Computed values

the dissociative (e,2e) ionization of gas-phase Mo(C2H4)(CO) to C2H4⁺ and neutral Mo(CO) was studied in B2GP-PLYP-D3(BJ)//ωB97X-D3(BJ) (remark: not checked against measurements; a ground state's spin is unsure), where its 0 K thermochemical limit for the reaction equals 11.96 eV.

the gas-phase dissociative ionization e⁻ + Zr(SiMe3)Cl3 → Zr(SiMe3)Cl2 + Cl⁺ + 2 e⁻ was studied in PBE0-D3(BJ)//ωB97X-D3(BJ) (remark: not checked against measurements), where its 0 K thermochemical limit for the reaction equals 18.21 eV.

the gas-phase ion-pair formation e⁻ + Si(nPr)F2 → SiF2⁻ + nPr⁺ (rearranged) + e⁻ was studied in B2GP-PLYP-D3(BJ)//ωB97X-D3(BJ) (remark: not checked against measurements), where its 0 K thermochemical limit for the reaction equals 8.56 eV.

Within ωB97M-V//ωB97X-D3(BJ), the gas-phase ion-pair formation e⁻ + Ir(acac)2 → Ir(acac)⁺ + acac⁻ + e⁻ (acac: acetylacetonato) (remark: not checked against measurements) is found to have a 0 K thermochemical limit for the reaction of 9.07 eV.